r2SCAN+D3(BJ) predicts that CsLi2BiBr6 in R-3 has a heat of formation of -1.62 eV per atom.
PET-OMat-S (machine-learned potential) gives Ta2Nb2MoP5 in P-6m2, hexagonal a heat of formation of -0.88 eV per atom.
PBEsol predicts that BaB2ZrS3O3 in P1, triclinic has a heat of formation of -2.03 eV per atom.
r2SCAN gives ordered InP0.25As0.75 in I-42m, tetragonal a heat of formation of -0.39 eV per atom.
r2SCAN predicts that MnCr7 in I4/mmm, tetragonal (remark: doubtful) has a heat of formation of 0.02 eV per atom.
PBEsol gives CrMn2Ga in Fm-3m, cubic (remark: doubtful) a heat of formation of -0.08 eV per atom.
PET-OMAD-S+D3(BJ) (machine-learned potential) gives LiTiRhSn in F-43m, cubic a heat of formation of -0.76 eV per atom.
SevenNet-l3i5 (machine-learned potential) predicts that MgHg3S4 in C2/m has a heat of formation of -0.33 eV per atom.
r2SCAN+rVV10 gives Cu2ZnSnS2Te2 in Fmm2 (remark: doubtful: it includes the strain energy of another functional's geometry) a heat of formation of -0.38 eV per atom.
MACE-MPA-0+D3(BJ) (machine-learned potential) predicts that NaTlO in R-3m, rhombohedral has a heat of formation of -1.07 eV per atom.
SOGGA predicts that Ca3AuN in Pm-3m has a heat of formation of -0.72 eV per atom.
vdW-DF3-opt2 predicts that Pd5SnGe in P4/mmm, tetragonal (remark: doubtful: it includes the strain energy of another functional's geometry) has a heat of formation of -0.51 eV per atom.
r2SCAN gives Al4ZrSiO10 in Amm2 a heat of formation of -3.21 eV per atom.
N12 gives LuKO2 in R-3m a heat of formation of -2.44 eV per atom.
PBEsol gives MgSeO in P213, cubic a heat of formation of -1.35 eV per atom.
HSE06 predicts that HfCoNiSi3 in R3m, rhombohedral has a heat of formation of -0.43 eV per atom.
PBEsol gives Be2SnZn2Te5 in Imm2, orthorhombic a heat of formation of -0.25 eV per atom.
PET-OMat-S (machine-learned potential) gives BeCdGe2As4 in I-42m, tetragonal a heat of formation of -0.10 eV per atom.
r2SCAN+D4 gives Cd3SeSTe in C2221 a heat of formation of -0.69 eV per atom.
PET-OMAD-S (machine-learned potential) gives TiTa2Mo3 in P4/mmm, tetragonal a heat of formation of -0.12 eV per atom.
r2SCAN+SOC predicts that β-ThCl4 has a heat of formation of -2.51 eV per atom. In the lab, it shows a formation enthalpy of -1191 kJ/mol (298 K).
PET-OMAD-S+D3(BJ) (machine-learned potential) predicts that Ag2HgSnSeS3 in Cm, monoclinic has a heat of formation of -0.24 eV per atom.
BEEF-vdW gives TiPt2Se3Te3 in P3m1 a heat of formation of -0.44 eV per atom.
mBEEF gives YCuGa5 in P4/mmm, tetragonal a heat of formation of -0.38 eV per atom.